Task: estimate the PET-OMat-S (machine-learned potential) result for ZrFe2Sb (P63/mmc) (remark: not the ground state).
Answer: energy of formation -0.19 eV per atom

Q: What does r²SCAN+D3(BJ) give for Eu4PdCuZn2 (P-6m2)?
A: The energy of formation is -0.32 eV per atom.

Task: estimate the RPA@r²SCAN result for CaLiAs (P-6m2) (remark: doubtful: it includes the strain energy of another functional's geometry).
Answer: energy of formation -1.01 eV per atom

Q: What does RPA@r²SCAN give for Mo8Ni (I4/mmm)?
A: The energy of formation is 0.13 eV per atom.

Q: What does PBEsol give for Ru2V2CN3 (Cmmm)?
A: The energy of formation is -0.11 eV per atom.

Q: What does PBEsol give for Rb2SeCl4Br2 (I4/mmm)?
A: The energy of formation is -1.17 eV per atom.

Q: What does PBEsol give for CaLi4As2 (R-3m)?
A: The energy of formation is -0.86 eV per atom.

Q: What does WC give for LaPtPdAl2 (P4/nmm) (remark: doubtful: it includes the strain energy of another functional's geometry)?
A: The energy of formation is -1.00 eV per atom.

Task: estimate the PET-OMat-S (machine-learned potential) result for TiCr5Al2 (P-4m2).
Answer: energy of formation -0.04 eV per atom

Task: estimate the OFR2 result for MnPtTe (R3m) (remark: doubtful: it includes the strain energy of another functional's geometry).
Answer: energy of formation -0.26 eV per atom

Q: What does SevenNet-l3i5 (machine-learned potential) give for Cd3BN3 (P4/mmm)?
A: The energy of formation is 0.17 eV per atom.

Task: estimate the WC result for HfZrTi2O8 (P422) (remark: doubtful: it includes the strain energy of another functional's geometry).
Answer: energy of formation -3.52 eV per atom

Task: estimate the WC result for SrCaSnPbTe4 (P2/m) (remark: doubtful: it includes the strain energy of another functional's geometry).
Answer: energy of formation -1.03 eV per atom

Q: What does r2SCAN give for NiIn2AlO6 (R3)?
A: The energy of formation is -1.94 eV per atom.

Task: estimate the HSE06 result for UGa (P-6m2) (remark: doubtful).
Answer: energy of formation -0.25 eV per atom

Q: What does SevenNet-l3i5 (machine-learned potential) give for Fe5MnSi2 (P-4m2)?
A: The energy of formation is -0.37 eV per atom.

Q: What does r2SCAN give for PtB (I41/amd)?
A: The energy of formation is 0.15 eV per atom.

Q: What does BEEF-vdW give for ZrCdMg2 (P4/mmm)?
A: The energy of formation is -0.04 eV per atom.

Task: estimate the PET-MAD-S 1.6 (machine-learned potential) result for TlTaF8 (Amm2).
Answer: energy of formation -2.85 eV per atom

Task: estimate the BLYP result for CdHg2Te3 (P-3m1).
Answer: energy of formation -0.22 eV per atom

Q: What does HSE06 give for ordered Cd0.125Zn0.875Te (P3m1)?
A: The energy of formation is -0.60 eV per atom.

Task: estimate the RPA@r²SCAN result for CoGeNi2Si4 (Pmm2) (remark: doubtful: it includes the strain energy of another functional's geometry).
Answer: energy of formation 0.02 eV per atom

Q: What does PET-OMat-S (machine-learned potential) give for Ta5Fe4Cu (P4/mmm)?
A: The energy of formation is -0.08 eV per atom.

Task: estimate the LDA result for ordered ReSe0.75Te1.25 (Cm) (remark: doubtful: it includes the strain energy of another functional's geometry).
Answer: energy of formation 0.06 eV per atom